Relaxed structures from a DFT study of these cases:
- a Ge dangling bond (backed by three O) with added F near the interface of GeO2 on Ge(001)
- a Ge dangling bond (backed by three O) near the interface of GeO2 on Ge(001)

They can include metastable forms and reference structures, such as a clean host or a free molecule. Learned potentials proposed many of the starting structures, and made any amorphous part.

A periodic cell (FGe124H6O63, charge -1), relaxed in r2SCAN:
194
Lattice="11.3532 0 0 0 11.3532 0 0.4811 -0.3806 28.5721" pbc="T T T"
O 1.34 0.906 0.009
O 5.015 4.82 0.128
H 4.414 9.308 0.105
O 5.849 0.474 0.528
O 3.169 2.821 0.838
O 8.597 8.249 0.807
H 11.154 5.451 1.017
Ge 7.227 1.353 1.246
Ge 2.105 7.45 1.312
Ge 9.777 9.506 1.291
Ge 1.994 1.636 1.466
Ge 4.29 4.024 1.526
Ge 10.185 4.379 1.511
Ge 3.909 9.192 1.524
Ge 7.455 7.121 1.623
Ge 0.235 8.422 2.626
Ge 8.624 11.212 2.641
Ge 0.194 2.772 2.741
Ge 3.088 11.191 2.745
Ge 5.943 2.77 2.8
Ge 2.982 5.647 2.77
Ge 5.774 8.364 2.875
Ge 8.751 5.614 3.007
Ge 10.091 1.285 4.084
Ge 4.527 1.272 4.172
Ge 1.571 4.211 4.191
Ge 10.238 7.072 4.236
Ge 1.54 9.887 4.157
Ge 7.219 9.881 4.174
Ge 7.28 4.17 4.293
Ge 4.434 6.917 4.294
Ge 3.049 2.745 5.532
Ge 8.73 2.709 5.598
Ge 2.986 8.434 5.586
Ge 8.713 8.479 5.563
Ge 0.137 11.277 5.59
Ge 5.85 5.549 5.712
Ge 0.218 5.609 5.67
Ge 5.886 11.27 5.67
Ge 1.6 1.353 6.966
Ge 10.126 4.164 7.026
Ge 7.306 7.043 7.004
Ge 4.426 9.839 7.021
Ge 10.095 9.866 7.047
Ge 7.314 1.329 7.065
Ge 4.423 4.119 7.069
Ge 1.627 7.018 7.074
Ge 3.003 -0.071 8.401
Ge 0.213 2.759 8.433
Ge 8.699 5.607 8.415
Ge 5.872 8.435 8.437
Ge 8.708 -0.079 8.499
Ge 5.872 2.731 8.47
Ge 3.036 5.582 8.484
Ge 0.172 8.431 8.452
Ge 7.291 4.201 9.841
Ge 1.614 9.857 9.836
Ge 4.416 1.32 9.857
Ge 10.162 1.346 9.876
Ge 1.603 4.164 9.899
Ge 4.479 7.01 9.876
Ge 10.096 7.007 9.871
Ge 7.264 9.852 9.898
Ge 8.741 2.814 11.238
Ge 0.221 -0.101 11.278
Ge 5.803 -0.092 11.29
Ge 3.037 2.74 11.315
Ge 5.88 5.581 11.295
Ge 11.519 5.595 11.287
Ge 8.689 8.427 11.312
Ge 3.05 8.46 11.256
Ge 7.251 1.416 12.566
Ge 1.61 7.046 12.637
Ge 1.641 1.274 12.732
Ge 4.45 4.187 12.731
Ge 10.129 4.184 12.746
Ge 7.261 7.001 12.736
Ge 10.153 9.852 12.701
Ge 4.407 9.855 12.771
Ge 8.651 0.001 13.924
Ge 11.576 2.699 14.097
Ge 5.91 2.762 14.113
Ge 2.982 5.634 14.076
Ge 0.266 8.435 14.136
Ge 8.716 5.636 14.164
Ge 5.805 8.399 14.16
Ge 3.011 -0.107 14.279
Ge 7.341 9.883 15.345
Ge 10.069 1.293 15.434
Ge 1.649 4.136 15.476
Ge 4.583 1.289 15.582
Ge 7.294 4.207 15.566
Ge 10.223 7.002 15.562
Ge 4.271 7.059 15.613
Ge 1.568 9.809 15.777
Ge 9.199 8.965 16.603
Ge 3.408 3.043 16.826
Ge 8.961 2.953 16.848
Ge 5.652 5.503 16.846
Ge 10.898 10.811 16.79
Ge 6.033 -0.185 16.904
Ge 11.398 5.299 16.888
Ge 2.953 8.399 17.329
O 10.116 4.177 17.356
O 4.52 4.278 17.479
H 6.918 0.672 17.81
O 6.362 6.521 18.119
H 0.683 5.664 18.203
O 8.45 8.797 18.206
O 2.721 2.321 18.276
O 10.745 0.188 18.421
O 8.459 2.308 18.419
Ge 4.695 9.774 18.401
O 2.148 7.377 18.62
O 3.928 -0.246 19.268
O 10.678 7.376 19.361
O 1.049 9.655 19.451
O 6.65 4.034 19.558
O 5.577 8.826 19.612
Ge 6.327 7.251 19.717
Ge 9.214 8.31 19.705
Ge 0.954 7.943 19.807
Ge 2.544 2.939 19.899
Ge 8.176 3.203 19.895
Ge 11.088 10.717 19.926
O 0.853 3.341 19.951
O 3.66 4.264 20.196
O 9.531 4.222 20.336
O 7.931 7.395 20.432
O 9.745 9.758 20.547
Ge 5.333 4.484 20.662
O 5.455 6.22 20.842
Ge 3.941 0.308 20.916
O 2.89 1.682 21.047
O 11.702 0.479 21.071
O 7.947 2.066 21.19
Ge 11.022 3.808 21.166
O 5.579 0.741 21.346
O 1.141 7.751 21.528
O 0.458 5.165 21.858
O 3.363 10.386 21.933
Ge 6.471 2.023 22.131
O 5.674 3.588 22.125
O 10.725 2.651 22.433
O 5.486 8.553 22.506
Ge 11.304 1.027 22.68
Ge 0.385 6.662 22.73
O 10.107 7.085 23.166
Ge 4.301 9.645 23.202
O 10.098 -0.051 23.287
O 7.459 6.552 23.415
Ge 5.931 7.26 23.636
O 3.498 2.762 23.727
O 1.309 0.981 23.773
O 6.919 1.637 23.755
O 4.443 6.271 23.833
H 3.805 3.66 23.903
O 1.539 6.509 24.031
F 8.784 4.58 24.065
O 3.106 8.828 24.166
O 4.984 10.946 24.151
Ge 9.049 6.28 24.411
Ge 6.547 0.176 24.628
Ge 3.077 7.128 24.569
O 7.881 10.395 24.558
Ge 2.123 2.252 24.664
O 1.048 3.597 24.891
Ge 9.527 10.96 24.91
O 5.826 8.233 25.122
O 10.514 5.771 25.442
O 10.405 9.581 25.551
H 9.572 0.81 25.833
O 8.528 7.351 25.788
Ge 11.381 4.431 26.045
O 2.756 1.527 26.127
O 6.429 0.677 26.303
O 3.09 6.924 26.312
Ge 6.992 7.92 26.368
O 1.598 10.218 26.447
O 10.448 3.112 26.791
Ge 11.469 9.414 26.917
Ge 2.643 0.095 27.092
O 1.139 5.039 27.301
O 6.264 6.609 27.285
O 0.466 7.755 27.299
O 6.917 9.382 27.369
O 4.197 10.7 27.422
Ge 1.823 6.648 27.501
Ge 5.95 10.856 27.494
O 8.105 4.377 27.623
Ge 9.369 3.275 28.167
Ge 6.927 5.437 28.395
O 10.686 10.007 28.384
O 8.628 1.689 28.481

A periodic cell (FGe124H6O63, charge -1), relaxed in HSE06:
194
Lattice="11.3532 0 0 0 11.3532 0 0.4811 -0.3806 28.5721" pbc="T T T"
O 8.201 2.037 0
H 4.362 9.295 0.088
O 5.015 4.889 0.154
O 5.879 0.525 0.52
O 3.168 2.86 0.866
O 8.598 8.266 0.855
H 11.171 5.463 1.066
Ge 7.231 1.352 1.307
Ge 2.05 7.453 1.33
Ge 9.781 9.502 1.354
Ge 1.977 1.678 1.458
Ge 4.295 4.058 1.532
Ge 3.874 9.19 1.515
Ge 10.199 4.394 1.565
Ge 7.454 7.133 1.649
Ge 0.211 8.416 2.684
Ge 3.058 11.202 2.721
Ge 8.617 11.21 2.684
Ge 0.194 2.776 2.778
Ge 5.93 2.787 2.818
Ge 2.962 5.656 2.779
Ge 5.748 8.37 2.875
Ge 8.737 5.624 3.038
Ge 10.085 1.287 4.108
Ge 4.501 1.276 4.165
Ge 1.567 4.218 4.215
Ge 1.534 9.901 4.167
Ge 7.198 9.875 4.19
Ge 7.266 4.175 4.313
Ge 4.413 6.928 4.298
Ge 10.221 7.068 4.279
Ge 3.039 2.746 5.545
Ge 8.719 2.712 5.61
Ge 2.974 8.445 5.591
Ge 8.69 8.48 5.585
Ge 0.125 11.277 5.605
Ge 5.863 -0.076 5.668
Ge 0.209 5.607 5.695
Ge 5.829 5.554 5.717
Ge 1.585 1.355 6.975
Ge 10.112 4.16 7.037
Ge 7.285 7.04 7.013
Ge 4.412 9.844 7.024
Ge 7.297 1.332 7.065
Ge 4.412 4.122 7.079
Ge 1.617 7.029 7.082
Ge 10.08 9.869 7.057
Ge 2.99 -0.071 8.403
Ge 0.194 2.755 8.439
Ge 8.682 5.604 8.417
Ge 5.855 8.438 8.436
Ge 8.69 -0.074 8.499
Ge 5.862 2.733 8.476
Ge 3.023 5.588 8.485
Ge 0.157 8.435 8.459
Ge 7.281 4.2 9.847
Ge 1.602 9.86 9.841
Ge 4.402 1.319 9.853
Ge 10.142 1.346 9.882
Ge 1.589 4.164 9.888
Ge 4.462 7.018 9.877
Ge 10.082 7.004 9.866
Ge 7.25 9.851 9.889
Ge 0.209 -0.096 11.278
Ge 5.786 -0.101 11.278
Ge 3.017 2.739 11.3
Ge 8.727 2.813 11.251
Ge 5.861 5.583 11.286
Ge 11.507 5.59 11.273
Ge 8.675 8.428 11.296
Ge 3.034 8.463 11.263
Ge 7.223 1.404 12.556
Ge 1.595 7.032 12.629
Ge 1.628 1.284 12.73
Ge 4.426 4.185 12.708
Ge 10.136 4.182 12.745
Ge 7.245 7.008 12.714
Ge 10.144 9.841 12.682
Ge 4.394 9.863 12.775
Ge 8.644 -0.01 13.894
Ge 5.859 2.748 14.083
Ge 11.586 2.709 14.119
Ge 2.961 5.615 14.067
Ge 8.707 5.641 14.122
Ge 0.25 8.423 14.116
Ge 5.787 8.389 14.148
Ge 2.998 -0.085 14.277
Ge 7.325 9.884 15.309
Ge 10.056 1.283 15.404
Ge 1.664 4.141 15.528
Ge 7.268 4.196 15.468
Ge 10.199 6.997 15.538
Ge 4.527 1.338 15.612
Ge 4.259 7.028 15.59
Ge 1.565 9.801 15.733
Ge 9.189 8.968 16.558
Ge 10.892 10.79 16.738
Ge 6.019 -0.152 16.836
Ge 8.908 2.948 16.768
Ge 5.695 5.494 16.791
Ge 11.36 5.301 16.879
Ge 3.405 3.087 16.968
O 10.086 4.147 17.25
Ge 2.955 8.398 17.27
O 4.617 4.27 17.513
H 6.907 0.672 17.768
O 6.636 6.573 17.838
H 0.573 5.658 18.23
O 8.519 8.86 18.186
O 8.336 2.33 18.312
Ge 4.716 9.773 18.288
O 10.771 0.107 18.386
O 2.668 2.464 18.434
O 2.09 7.434 18.545
O 3.919 11.032 19.22
O 10.708 7.431 19.392
O 5.739 8.86 19.381
Ge 6.393 7.24 19.46
O 6.898 4.237 19.741
Ge 9.221 8.331 19.687
O 1.092 9.688 19.672
Ge 0.989 7.957 19.821
Ge 8.262 3.161 19.85
Ge 11.069 10.732 19.939
Ge 2.723 2.916 20.135
O 9.757 3.981 20.168
O 5.198 6.243 20.181
O 7.932 7.37 20.334
O 3.84 4.193 20.37
O 1.163 3.597 20.483
O 9.736 9.765 20.559
Ge 5.507 4.596 20.806
Ge 4.049 0.112 20.896
O 11.55 0.638 21
O 2.993 1.479 21.087
O 8.05 1.935 21.067
O 5.718 0.462 21.263
Ge 11.036 3.847 21.334
O 1.3 7.536 21.484
O 3.599 10.096 21.86
Ge 6.57 1.803 21.984
O 5.655 3.249 21.972
O 11.022 5.36 22.154
F 6.301 5.583 22.261
O 5.676 8.182 22.5
O 10.712 2.691 22.593
Ge 11.274 1.052 22.666
Ge 0.514 6.701 22.823
Ge 4.528 9.345 23.137
O 10.108 -0.055 23.277
O 7.028 1.44 23.623
O 3.421 2.827 23.648
Ge 6.178 6.899 23.639
O 1.31 0.965 23.717
O 10.555 7.538 23.66
O 1.766 6.248 23.95
O 7.871 6.371 23.862
H 3.88 3.607 23.976
O 4.664 6.025 24.123
O 3.3 8.582 24.115
O 5.134 10.693 24.075
Ge 6.613 0.06 24.581
Ge 2.129 2.215 24.616
Ge 3.248 6.921 24.626
Ge 9.353 6.753 24.698
O 7.989 10.341 24.676
Ge 9.581 -0.298 24.924
O 1.028 3.515 24.95
O 6.112 8.094 25.009
O 10.168 5.307 25.255
O 10.562 9.795 25.603
H 9.572 0.967 25.758
O 2.811 1.471 26.037
Ge 11.329 4.31 26.061
O 8.806 7.68 26.099
O 6.399 0.658 26.219
O 3.093 6.801 26.37
Ge 7.101 7.983 26.406
O 1.751 10.122 26.597
O 10.443 3.024 26.866
Ge 11.547 9.434 26.961
Ge 2.671 0.137 27.119
O 11.793 7.718 27.079
O 6.432 6.59 27.229
O 0.972 5.083 27.284
O 6.822 9.403 27.399
Ge 1.768 6.641 27.499
O 4.218 10.814 27.541
Ge 5.958 10.926 27.496
O 8.118 4.319 27.71
Ge 9.39 3.237 28.25
Ge 6.963 5.44 28.414
O 1.793 0.683 28.53
O 10.816 9.952 28.467

A periodic cell (FGe124H6O63, charge -1), relaxed in HSE06:
194
Lattice="11.3532 0 0 0 11.3532 0 0.4811 -0.3806 28.5721" pbc="T T T"
O 4.985 4.874 0.117
H 4.323 9.191 0.092
O 6.161 0.09 0.403
O 3.128 2.855 0.844
O 8.551 8.288 0.829
H 11.097 5.464 1.098
Ge 7.233 1.229 1.234
Ge 1.929 1.682 1.432
Ge 2.043 7.45 1.421
Ge 9.746 9.492 1.371
Ge 4.272 4.042 1.5
Ge 7.382 7.136 1.54
Ge 3.848 9.186 1.53
Ge 10.141 4.38 1.587
Ge 5.888 2.7 2.728
Ge 0.165 8.397 2.704
Ge 2.998 11.197 2.704
Ge 8.615 11.2 2.713
Ge 0.162 2.772 2.778
Ge 2.962 5.627 2.798
Ge 5.724 8.355 2.859
Ge 8.637 5.623 2.986
Ge 4.455 1.256 4.142
Ge 10.073 1.281 4.121
Ge 7.209 4.121 4.249
Ge 1.541 4.205 4.215
Ge 1.493 9.89 4.166
Ge 7.171 9.857 4.184
Ge 4.404 6.915 4.299
Ge 10.144 7.041 4.257
Ge 3.012 2.734 5.539
Ge 8.683 2.71 5.587
Ge 2.949 8.435 5.576
Ge 8.655 8.469 5.585
Ge 0.105 11.27 5.614
Ge 5.825 11.264 5.648
Ge 5.808 5.516 5.693
Ge 0.161 5.598 5.672
Ge 1.562 1.349 6.976
Ge 7.261 1.329 7.042
Ge 10.074 4.154 7.024
Ge 7.253 7.016 6.997
Ge 4.378 9.838 7.014
Ge 4.381 4.115 7.07
Ge 1.576 7.026 7.058
Ge 10.048 9.863 7.051
Ge 2.965 -0.074 8.401
Ge 0.163 2.755 8.427
Ge 8.658 5.603 8.411
Ge 5.824 8.427 8.417
Ge 11.485 8.436 8.449
Ge 8.658 -0.071 8.483
Ge 5.836 2.731 8.464
Ge 2.988 5.59 8.465
Ge 4.378 1.323 9.844
Ge 7.253 4.202 9.839
Ge 1.571 9.864 9.837
Ge 10.109 1.349 9.872
Ge 1.558 4.169 9.872
Ge 4.426 7.023 9.864
Ge 10.058 7.007 9.856
Ge 7.219 9.85 9.867
Ge 8.704 2.824 11.245
Ge 5.765 -0.095 11.262
Ge 11.531 -0.087 11.272
Ge 2.99 2.749 11.283
Ge 5.832 5.593 11.273
Ge 11.488 5.6 11.263
Ge 8.651 8.438 11.278
Ge 3.008 8.474 11.259
Ge 7.197 1.412 12.543
Ge 1.57 7.044 12.626
Ge 1.602 1.302 12.717
Ge 4.393 4.197 12.694
Ge 10.12 4.197 12.736
Ge 7.222 7.024 12.695
Ge 10.111 9.851 12.676
Ge 4.371 9.883 12.764
Ge 8.616 0.006 13.889
Ge 11.573 2.732 14.116
Ge 5.83 2.763 14.063
Ge 2.941 5.632 14.065
Ge 8.691 5.663 14.104
Ge 5.771 8.413 14.13
Ge 11.575 8.437 14.11
Ge 2.977 -0.056 14.266
Ge 7.285 9.915 15.312
Ge 10.034 1.306 15.389
Ge 7.247 4.214 15.43
Ge 1.645 4.168 15.539
Ge 10.168 7.02 15.541
Ge 4.497 1.377 15.611
Ge 4.256 7.052 15.57
Ge 1.545 9.827 15.712
Ge 9.164 9.008 16.545
Ge 8.869 2.965 16.741
Ge 10.878 10.822 16.727
Ge 5.975 -0.118 16.841
Ge 5.713 5.534 16.768
Ge 11.322 5.316 16.882
Ge 3.413 3.149 16.983
O 10.044 4.162 17.231
Ge 2.951 8.428 17.231
O 4.635 4.326 17.511
H 6.879 0.706 17.756
O 6.698 6.608 17.782
H 0.525 5.648 18.244
O 8.5 8.947 18.179
O 8.259 2.331 18.26
Ge 4.684 9.801 18.3
O 10.775 0.148 18.377
O 2.738 2.572 18.491
O 2.064 7.446 18.479
O 10.681 7.48 19.317
O 5.755 8.882 19.33
O 3.819 10.977 19.282
Ge 6.425 7.263 19.408
O 1.091 9.711 19.631
Ge 0.965 7.98 19.742
Ge 9.214 8.397 19.665
Ge 8.249 3.089 19.841
O 6.98 4.265 19.817
Ge 11.085 10.771 19.926
O 9.821 3.771 20.108
O 5.276 6.253 20.137
Ge 2.797 3.062 20.186
O 7.938 7.437 20.323
O 1.219 3.716 20.524
O 3.875 4.337 20.534
O 9.759 9.802 20.559
Ge 3.958 0.162 20.924
Ge 5.607 4.641 20.931
O 11.571 0.655 21.012
O 8.038 1.778 20.978
O 2.997 1.586 21.089
O 5.655 0.284 21.318
Ge 11.049 3.81 21.32
O 1.249 7.537 21.41
O 5.637 3.057 21.828
Ge 6.573 1.652 21.924
O 3.289 10.344 22.028
O 10.89 5.362 22.067
O 5.022 8.125 22.321
O 6.292 5.472 22.39
O 10.804 2.697 22.642
Ge 11.317 1.038 22.691
Ge 0.403 6.702 22.697
Ge 4.202 9.409 23.162
O 10.164 -0.084 23.308
Ge 5.601 6.752 23.265
O 7.047 1.269 23.561
O 10.472 7.53 23.586
O 1.351 0.927 23.738
O 3.557 2.751 23.73
O 1.557 6.263 23.914
H 3.819 3.652 23.951
F 8.412 5.638 24.024
O 4.264 6.019 24.147
O 5.163 10.453 24.177
O 3.059 8.676 24.267
O 6.49 7.699 24.442
Ge 6.645 -0.091 24.54
Ge 2.242 2.117 24.642
Ge 2.932 6.99 24.684
O 8.043 10.213 24.653
Ge 9.597 6.601 24.786
Ge 9.624 10.942 24.937
O 1.232 3.447 25.114
O 10.638 5.465 25.538
O 10.643 9.694 25.617
H 9.581 0.822 25.818
O 2.925 1.236 25.975
O 8.779 7.542 26.008
Ge 7.034 7.722 26.075
O 6.427 0.512 26.18
Ge 11.55 4.205 26.254
O 2.921 6.866 26.419
O 1.801 9.946 26.782
O 10.5 2.972 26.914
O 6.362 6.354 26.923
O 6.479 9.108 26.985
Ge 11.535 9.357 27.052
Ge 2.687 0.032 27.172
O 11.693 7.639 27.314
Ge 5.961 10.73 27.401
O 1.157 4.946 27.522
O 8.121 4.268 27.676
Ge 1.733 6.609 27.669
O 4.247 10.846 27.716
Ge 9.381 3.194 28.256
Ge 6.92 5.405 28.275
O 1.754 0.707 28.49
O 8.655 1.614 28.526
O 10.746 9.977 28.487
